{"formula": "wolframite-type MgWO4", "sg": "P2/c", "case": "Ni substituting for Mg, 1 in 8", "xc": "r2SCAN", "substitution energy E_sub [eV]": 4.01}
{"formula": "Mn3Co4Ga", "sg": "I4/mmm", "xc": "r2SCAN", "a-axis length [Å]": 4.003, "lattice parameter c [Å]": 11.41, "D_calc [g/cc]": 8.538, "mean nearest-neighbor separation [Å]": 2.440, "minimum atomic pair distance r_min [Å]": 2.426}
{"formula": "ordered Zr₀.₅Ti₀.₅Se₂", "sg": "P2/m", "case": "Zr-site Nb (NbZr), 1 in 4", "xc": "rVV10", "substitution energy E_sub [eV]": 1.70}
{"formula": "Ca₂La₂Ru", "sg": "P4/mmm", "case": "neutral Ca monovacancy (VCa) (12-fold site), 30-atom cell", "xc": "r2SCAN", "average outward displacement of the defect's nearest neighbors [Å]": -0.023, "greatest distance moved by any host atom [Å]": 0.170}
{"formula": "diiron silicide", "sg": "P6̄2m", "case": "Fe-site Cu (CuFe) (13-fold site), 1 in 18", "xc": "PBEsol", "D(E) averaged from about 0.4 eV below to about 0.4 eV above E_F [states/eV per atom]": 0.797, "spin polarization near E_F [%]": -44.59, "total spin moment m_s of the cell [μ_B]": 31.32, "maximum spin magnetic moment on a single atom [μ_B]": 2.239}
{"formula": "Y₂ZnIn", "case": "(110) surface slab, about 8 Å thick", "xc": "PBEsol", "remark": "doubtful", "D(E) averaged from about 0.2 eV below to about 0.2 eV above E_F [states/eV per atom]": 0.871}
{"formula": "Cs₂AuCdO", "sg": "P1̄", "case": "neutral Cs monovacancy (VCs) (3-fold site), 30-atom cell", "xc": "r2SCAN+SOC", "D(E) averaged from about 0.4 eV below to about 0.4 eV above E_F [states/eV per atom]": 0.148}
{"formula": "Fe3B7O13Cl", "sg": "R3c", "case": "neutral B vacancy (site 2 of 3), 48-atom cell, from the pure elements", "xc": "HSE06", "remark": "doubtful: it includes the strain energy of another functional's geometry", "formation enthalpy [eV]": 8.49}
{"formula": "Al₂NP", "sg": "Cm", "case": "(010) face, 8.7 Å film", "xc": "PBEsol", "electron affinity χ [eV]": 4.19}
{"formula": "CaZnAsCl", "sg": "R3̄m", "xc": "HSEsol", "electron effective mass m* [m_0]": 0.17}
{"formula": "CsKPdH₂", "sg": "I4mm", "case": "neutral H monovacancy (VH) (5-fold site), 25-atom cell, from the pure elements", "xc": "r2SCAN", "formation enthalpy [eV]": 1.46}
{"formula": "Cs2AgF4", "sg": "I4/mmm", "case": "(001) surface, 14.4 Å film", "xc": "r2SCAN+SOC", "calculated E_gap [eV]": 0.00, "lab value": "bulk Cs2AgF4 (phase not stated): optical gap = 2.2 eV (optical absorption)"}
{"formula": "ordered In₀.₄Ga₀.₆As₀.₄Sb₀.₆", "sg": "Imm2", "case": "(100) face, 6.5 Å film", "xc": "r2SCAN+D4+SOC", "remark": "doubtful: it includes the strain energy of another functional's geometry", "γ_surf [J/m2]": 0.66}
{"formula": "LiBiF4", "sg": "I41/a", "case": "(101) surface, 9.6 Å film", "xc": "SCAN+rVV10", "VBM depth below vacuum [eV]": 7.30}
{"formula": "Sr₃In₂As₄", "sg": "C2/m", "xc": "r2SCAN", "formation energy per atom [eV/atom]": -1.02}
{"formula": "Cr₂Pd₂C", "case": "(101̄1) surface slab, about 7 Å thick (on the ordered crystal's own axes), with Mn for the outermost Cr", "xc": "PBEsol", "remark": "doubtful", "workfunction [eV]": 4.62}
{"formula": "AuSbTe", "sg": "C2/c", "xc": "PET-OMAD-S (machine-learned potential)", "remark": "doubtful: it relaxed to a cell whose proportions differ from the given one's by over 8%", "frequency of the lowest Γ-point optical mode (negative values denote imaginary frequencies) [cm^-1]": 35.16}
{"formula": "Y₂Ir₄NiGa₃", "sg": "C222", "case": "Ga-site Ge (GeGa) (4-fold site), 1 in 9", "xc": "HSE06", "remark": "doubtful: it includes the strain energy of another functional's geometry", "substitution energy E_sub [eV]": -0.24}
{"formula": "VRu₃", "sg": "P6₃/mmc", "case": "(101̄0) face, 9.3 Å film", "xc": "r2SCAN", "γ_surf [J/m2]": 2.51}
{"formula": "RuPt₈", "sg": "I4/mmm", "case": "(110) face, 11.7 Å film", "xc": "GAM", "D(E) averaged from about 0.2 eV below to about 0.2 eV above E_F [states/eV per atom]": 1.887}
{"formula": "ordered MoS₁.₄Se₀.₂Te₀.₄", "sg": "Cm", "xc": "rVV10", "formation energy per atom [eV/atom]": -0.76}
{"formula": "Ba2Ag4Bi3Sb", "sg": "C222", "case": "Pb substituting for Bi (5-fold site), 1 in 9", "xc": "HSE06", "D(E) averaged from about 0.4 eV below to about 0.4 eV above E_F [states/eV per atom]": 0.321}
{"formula": "ordered InP₀.₈Sb₀.₂", "sg": "Imm2", "case": "(010) face, 10.6 Å film", "xc": "r2SCAN", "γ_surf [J/m2]": 0.67}
{"formula": "ordered Hf₄.₅Ti₁.₅Ga₂N", "sg": "I4mm", "xc": "PET-OMAD-S (machine-learned potential)", "arithmetic mean of the Voigt and Reuss shear moduli [GPa]": 46.88, "Young's modulus E in the Hill approximation [GPa]": 125.0, "frequency of the highest optical mode at Γ in the computed cell [cm^-1]": 578.7, "excess enthalpy over a mechanical mixture of P4/mmm Ti₆Ga₂N and P4/mmm Hf₆Ga₂N [meV atom⁻¹]": 1.675, "ν_VRH": 0.333, "isotropic aggregate V_P [km s⁻¹]": 4.083}